DFT results

crystal & space group & method & remark & result & measured \\
\hline
TiScMnO₅ & No. 14 & r2SCAN+U & - & calculated least direct gap 2.38 eV & - \\
Cs3SI & Pnma & hybrid DFT (HSE06) & - & calculated least direct gap 2.11 eV & - \\
NH₄CuF₃ & No. 33 & hybrid DFT (HSE06) & - & calculated least direct gap 4.55 eV & - \\
alpha-V₂Cu₂O₇ & - & r2SCANh & - & calculated least direct gap 2.88 eV; density 4.05 g/cm³; energy above competing phases 9 meV/atom & density = 3.969 g/cm³ (α, single crystal, measured density) \\
MnK₂Br₄Cl₂ & No. 12 & r2SCAN+U+rVV10 & - & calculated least direct gap 0.66 eV & - \\
MnLaBaF₇ & No. 14 & hybrid DFT (HSE06) & - & calculated least direct gap 6.04 eV; density 5.10 g/cm³ & - \\
Al₂SbAs & No. 115 & hybrid DFT (HSE06) & - & calculated least direct gap 1.33 eV & - \\
K3Tm(PO4)2 & P21/m & DFT (r2SCAN) & 4f levels left out & calculated least direct gap 6.12 eV & - \\